At the HSE level, a P dopant on a Cu site (PCu) in stannite Cu2CdSnTe4 (1 in 8) shows a computed largest energy gap near the Fermi level of 0.577 eV and a computed energy of the lowest unoccupied state relative to the highest occupied state of 0.577 eV.
At the HSE level, an Al dopant on an As site (AlAs) in a sheet of SnAs (1 in 18) shows a computed largest energy gap near the Fermi level of 1.412 eV and a computed energy of the lowest unoccupied state relative to the highest occupied state of 1.412 eV.
At the B3LYP level, a S dopant on an O site (SO) (site 1 of 7) in PbFe2P4O14 (P-1, no. 2) (1 in 28) (remark: not the ground state) shows a computed largest energy gap near the Fermi level of 3.023 eV, a computed energy of the lowest unoccupied state relative to the highest occupied state of 3.023 eV, a total spin moment ms of the cell of 20 μB and a highest spin magnetic moment among all atomic sites of 4.181 μB.
At the HISS level, a neutral Mg interstitial in MgNi2O5 (C2221) (32-atom cell) (remark: doubtful: the moment doesn't fit the electron count, so bands are partly filled on this k-mesh) shows a computed largest energy gap near the Fermi level of 0.659 eV, a computed energy of the lowest unoccupied state relative to the highest occupied state of 0.000 eV, a total spin moment ms of the cell of 1 μB and a highest spin magnetic moment among all atomic sites of 1.369 μB.
At the HSE level, a neutral P-on-S antisite in a sheet of YZnPS (32-atom cell) shows a computed largest energy gap near the Fermi level of 0.817 eV, a computed energy of the lowest unoccupied state relative to the highest occupied state of 0.694 eV and a total spin moment ms of the cell of 1 μB.
According to HSE, a Rb dopant on a Cs site (RbCs) in CsKZnSn (P2_1/m, no. 11) (1 in 8) has a computed largest energy gap near the Fermi level of 0.653 eV and a computed energy of the lowest unoccupied state relative to the highest occupied state of 0.653 eV.
According to HISS, MnAuO3 (P-1) (remark: not the ground state) has a computed largest energy gap near the Fermi level of 3.038 eV, a computed energy of the lowest unoccupied state relative to the highest occupied state of 3.038 eV and a highest spin magnetic moment among all atomic sites of 3.478 μB.
According to DD-r2SCANH, a neutral Na vacancy in CsRbNa2S2 (P4mm) (48-atom cell) (remark: doubtful: the k-mesh, or the interpolation on it, may be too coarse) has a computed largest energy gap near the Fermi level of 3.479 eV.
At the HSE level, MgV4O10 (P-1) shows a computed largest energy gap near the Fermi level of 2.611 eV, a computed energy of the lowest unoccupied state relative to the highest occupied state of 2.611 eV and a highest spin magnetic moment among all atomic sites of 0.798 μB.
At the GGA-PBEsol level, BaCu2O2 (I4_1/amd, no. 141) shows a computed largest energy gap near the Fermi level of 1.266 eV and a computed energy of the lowest unoccupied state relative to the highest occupied state of 1.266 eV.
According to PBEsol+U, a 2D form of Mn2NiO8 has a computed largest energy gap near the Fermi level of 1.416 eV and a computed energy of the lowest unoccupied state relative to the highest occupied state of 1.416 eV.
According to B3PW91, a neutral Te interstitial in MgZn7SeTe7 (Cm) (32-atom cell) has a computed largest energy gap near the Fermi level of 1.798 eV and a computed energy of the lowest unoccupied state relative to the highest occupied state of 1.798 eV.